Ta_4 cluster on monolayer WS2, lowest heaped or upright form by r2SCAN+rVV10 (remark: the program warned about an electronic state) → shortest intracluster Ta–Ta distance 2.64 Å, d_min(S_surf) 2.32 Å, Bader charge transfer from the cluster to the support (positive when the cluster loses electrons) 2.58 e, μ_spin(cluster), Hirshfeld 0.1 μ_B, energy to detach the cluster from the support with its shape held frozen (positive if bound) 5.34 eV